Simulation summary

HSE06+D3(BJ) run on C18H12N2S2 (P-1) finished: average volume per atom = 10.5 A^3/atom
evGW@r2SCAN run on trigonal indium yttrium aluminum nitride (InYAl2N4) (P3m1, #156), (0001) in-plane biaxial strain of -3% finished: theoretical direct band gap = 2.599 eV
MACE-MPA-0 (machine-learned potential) run on Sr3In2O6 (I4/mmm), -0.75% biaxial strain in the (001) plane finished: average volume per atom = 16.2 A^3/atom
HISS run on cubic Li-Nb-Ir-Al compound LiNbIrAl (F-43m, #216) finished: CBM effective mass = 0.30 m_e
r2SCAN+rVV10 run on orthorhombic Sr-Co-In compound Sr2Co2In (Immm, #71), ferromagnetic order finished: average volume per atom = 24.8 A^3/atom
PET-MAD-S 1.6+D3(BJ) (machine-learned potential) run on trigonal cesium scandium zinc fluoride (CsScZnF6) (P312, #149) finished: elastic stiffness coefficient c44 = 13.85 GPa, ν (Hill average) = 0.341, longitudinal wave speed c_L in a polycrystal = 3.873 km/s, shear sound speed (polycrystalline) = 1.901 km/s, Debye characteristic temperature from elastic data = 241.0 K
DFT-PBEsol run on tetragonal ordered Hf0.75Zr0.25O2 (P-4m2, #115), -3% biaxial strain in (001), no Poisson relaxation finished: hole effective mass (harmonic mean over directions) = 1.033 m_e, energy relative to the unstrained structure = 42.71 meV atom⁻¹, avg. in-plane stress (+ = tension) = -21.80 GPa
hybrid DFT (HSE06) run on BaSnF6 (Fm-3m) finished: theoretical band gap E_g = 8.13 eV
DFT (r2SCAN) run on tetragonal Ti-Mo-Fe compound Ti6MoFe (I4/mmm, #139), uniaxially strained by +0.75% along [001] finished: average lateral strain = -0.195 %
OFR2 run on tetragonal Sc-Os-Ni compound Sc2OsNi (P4/mmm, #123) finished: Fermi-surface average of v_F = 4.655 10⁵ m/s
EAM (force field) run on rhombohedral Ni-Cu-Al compound Ni2CuAl4 (R3m, #160) (remark: doubtful: it relaxed to a cell whose proportions differ from the given one's by over 8%) finished: bulk modulus = 83 GPa
DFT (r2SCAN) run on monoclinic ordered Ti5Ta0.5Nb0.5 (C2/m, #12) finished: distance from tantalum to the closest atom in its first coordination shell = 2.891 Å, maximum first-shell bond length around tantalum = 2.940 Å
HSE06+D3 run on trigonal S (P3221, #154) finished: theoretical band gap E_g = 3.45 eV; vs observed: S (Fddd): band gap = 2.65 eV (298 K)
G0W0+BSE run on C6H8N2 (P21/c), at 4.5 GPa finished: binding energy of the lowest zero-momentum exciton = 1.905 eV, refractive index at λ = 589 nm from the Bethe–Salpeter equation = 1.853
HISS run on cubic Cr-Al compound CrAl (Fd-3m, #227), (110) in-plane biaxial strain of +1.5% finished: theoretical direct band gap = 2.041 eV, max. atomic spin moment m_s = 3.370 μ_B
RPA@r2SCAN run on hexagonal Nb4MgC2As (P-6m2, #187) finished: formation energy from the elements = -0.55 eV per atom
DFT (r2SCAN) run on Sn2MnReO6 (Fm-3m) (remark: doubtful) finished: density of electronic states g(E) within roughly 0.2 eV on either side of the Fermi level = 0.465 states/eV per atom, spin polarization ratio near the Fermi energy = -29.37 %, max. atomic spin moment m_s = 4.167 μ_B
DFT-PBEsol run on tetragonal iron silver oxide (FeAgO4) (I-4, #82) finished: density of electronic states g(E) within roughly 0.2 eV on either side of the Fermi level = 0.550 states/eV per atom, spin polarization ratio near the Fermi energy = 79.92 %, max. atomic spin moment m_s = 0.705 μ_B
DFT-PBEsol run on Ag4AuIn3 (P2/m) finished: average volume per atom = 18.7 A^3/atom
DFT-PBEsol run on orthorhombic Co-Al compound CoAl2 (Fddd, #70), keeping the CoCd2 lattice finished: density of electronic states g(E) within roughly 0.4 eV on either side of the Fermi level = 0.838 states/eV per atom, spin polarization ratio near the Fermi energy = -26.86 %, max. atomic spin moment m_s = 0.308 μ_B
DFT (LDA) run on triclinic tantalum molybdenum selenide (TaMo4Se10) (P1, #1) finished: density of electronic states g(E) within roughly 0.4 eV on either side of the Fermi level = 0.355 states/eV per atom
r2SCAN+rVV10 run on β-SnSe, (001) in-plane biaxial strain of -1.5% finished: maximum first-shell bond length around selenium = 2.997 Å, strain perpendicular to the (001) plane = 0.973 %
DFT-PBEsol run on tetragonal Hf4N2O5 (I4cm, #108) finished: static ε_r = 24.1
DFT-PBEsol run on trigonal Ga2B4N3P3 (P3m1, #156) finished: average volume per atom = 10.8 A^3/atom
DFT (r2SCAN) run on beta-Mn-type Mo3Al2C, uniaxially strained by -0.8% along [111] (remark: doubtful: a reported test of magnetic order or of stability may not show what is said of it) finished: maximum first-shell bond length around aluminum = 2.971 Å
r2SCAN+D3(BJ) run on monoclinic C2As2F12N2Te4 (P21/c, #14) finished: lowest zone-center optical phonon frequency (negative if imaginary) = 19.18 cm-1
DFT (r2SCAN) run on monoclinic Au6Si2O7 (C2/m, #12) finished: Au-site bond distance averaged over the first neighbor shell = 2.359 Å
hybrid DFT (HSE06) run on triclinic ordered Cd0.8Mg0.2Se0.1S0.1Te0.8 (P1, #1) finished: theoretical direct band gap = 1.696 eV
hybrid DFT (HSE06) run on tetragonal Cs2FeBrF6 (I4/mmm, #139), uniaxially strained by +1.2% along [110] finished: theoretical band gap E_g = 3.21 eV
OFR2 run on tetragonal cerium ruthenium arsenide (CeRu2As2) (I4/mmm, #139), keeping the CeRu2P2 lattice finished: density of electronic states g(E) within roughly 0.2 eV on either side of the Fermi level = 0.850 states/eV per atom
r2SCAN+SOC run on rhombohedral cadmium lead telluride (Cd4PbTe5) (R-3m, #166) (remark: doubtful) finished: density of electronic states g(E) within roughly 0.2 eV on either side of the Fermi level = 0.232 states/eV per atom
GLLB-SC run on NaNCO (R3m) finished: theoretical band gap E_g = 8.23 eV